{"compound": "Si (elemental silicon)", "space_group": "Fd-3m", "system": "periodically ordered alloy containing 1 S_Si per 16 Si lattice sites, R3m Si15S cell, zero net charge, [111] tensile loading, transverse and shear stresses relaxed", "method": "DFT (r2SCAN)", "remark": "the cell distorts with no load, and only one orientation of that was followed; a metastable form, as the cell has a lower one with no load", "stored elastic energy at 1% elongation [meV atom⁻¹]": 1.0, "stored elastic energy at 2.5% elongation [meV atom⁻¹]": 6.0, "stored elastic energy at 5% elongation [meV atom⁻¹]": 23.3, "stored elastic energy at 7.5% elongation [meV atom⁻¹]": 50.8}
{"compound": "CdTe (cadmium(II) telluride)", "space_group": "F-43m", "system": "(111) biaxial tension, equal in-plane strains, zero out-of-plane normal stress", "method": "DFT (r2SCAN)", "energy relative to the unstrained crystal at 12% in-plane biaxial strain [meV atom⁻¹]": 183.9, "energy relative to the unstrained crystal at 14% in-plane biaxial strain [meV atom⁻¹]": 239.0}
{"compound": "MoS2 (moly disulfide)", "space_group": "P63/mmc", "system": "2H polytype, [10-10] uniaxial tension, all other stress components zero", "method": "r2SCAN+rVV10", "stored elastic energy at 15% elongation [meV atom⁻¹]": 201.2, "stored elastic energy at 17.5% elongation [meV atom⁻¹]": 260.4, "stored elastic energy at 20% elongation [meV atom⁻¹]": 323.4, "stored elastic energy at 22.5% elongation [meV atom⁻¹]": 389.1, "stored elastic energy at 25% elongation [meV atom⁻¹]": 456.1, "stored elastic energy at 27.5% elongation [meV atom⁻¹]": 523.1}
{"compound": "SiC (carborundum)", "space_group": "F-43m", "system": "under uniaxial compression along [110], all other stress components relaxed", "method": "DFT (r2SCAN)", "strain energy at 0.8% compressive strain [meV atom⁻¹]": 1.0, "strain energy at 2% compressive strain [meV atom⁻¹]": 6.6, "strain energy at 4% compressive strain [meV atom⁻¹]": 27.5, "strain energy at 6% compressive strain [meV atom⁻¹]": 64.4, "strain energy at 8% compressive strain [meV atom⁻¹]": 119.1, "strain energy at 10% compressive strain [meV atom⁻¹]": 193.8}
{"compound": "ZrC (zirconium(IV) carbide)", "space_group": "Fm-3m", "system": "(111)[11-2] shear loading, all other σij = 0", "method": "DFT (r2SCAN)", "remark": "past the first instability in r2SCAN", "deformation energy (17.5% strain in shear) [meV atom⁻¹]": 219.6, "deformation energy (21% strain in shear) [meV atom⁻¹]": 311.4, "deformation energy (24.5% strain in shear) [meV atom⁻¹]": 415.7, "deformation energy (28% strain in shear) [meV atom⁻¹]": 530.5, "deformation energy (31.5% strain in shear) [meV atom⁻¹]": 654.1, "deformation energy (35% strain in shear) [meV atom⁻¹]": 784.5}
{"compound": "intermetallic IrAl3", "space_group": "P63/mmc", "system": "Na3As prototype, [0001] tensile loading, all other stresses zero", "method": "DFT (r2SCAN)", "stored elastic energy at 15% elongation [meV atom⁻¹]": 246.8, "stored elastic energy at 17.5% elongation [meV atom⁻¹]": 307.9}
{"compound": "intermetallic Ni2Al3", "space_group": "P-3m1", "system": "D5₁₃ structure, uniaxial tension along [10-10], all other stress components relaxed", "method": "DFT (r2SCAN)", "stored elastic energy at 15% elongation [meV atom⁻¹]": 150.5, "stored elastic energy at 17.5% elongation [meV atom⁻¹]": 190.2, "stored elastic energy at 20% elongation [meV atom⁻¹]": 229.7, "stored elastic energy at 22.5% elongation [meV atom⁻¹]": 267.7}
{"compound": "RhSi (rhodium monosilicide)", "space_group": "P213", "system": "B20 structure, tension along [111], transverse stresses relaxed", "method": "DFT (r2SCAN)", "stored elastic energy at 15% elongation [meV atom⁻¹]": 152.8, "stored elastic energy at 17.5% elongation [meV atom⁻¹]": 188.3, "stored elastic energy at 20% elongation [meV atom⁻¹]": 223.7, "stored elastic energy at 22.5% elongation [meV atom⁻¹]": 258.6, "stored elastic energy at 25% elongation [meV atom⁻¹]": 292.5}